1. hydroxylated m-HfO2(001) slab with 7.6 bridge-bonded OH per nm² of surface, Br atom (bonded to Hf of the surface; accepting 3 H bonds from O) of reacted HBr (split into Br (on Hf) and H (on O)), at a coverage of 0.95/nm²: r2SCAN ΔSCF on r2SCAN+rVV10 geometries (remark: its lab check passed, but had no case like this; other products may be lower) EB(Br 3d5/2) (adsorbate-free surface E_vac = 0, calibrated to one experimental line) 73.49 eV
2. (2×2) phase of fcc-site O on Ir(111) at 1/4 ML coverage, Br atom (in Br2Si; bonded to Si, and to Ir of the surface) of reacted SiBr4 (split into Br2Si (on Ir and O) and 2 × Br (on Ir)), at a coverage of 0.98/nm²: PBEsol ΔSCF on r2SCAN+rVV10 geometries (remark: its lab check passed, but had no case like this; other products may be lower) Br 3d5/2 BE (vs. EF, one-point calibration to experiment) 68.99 eV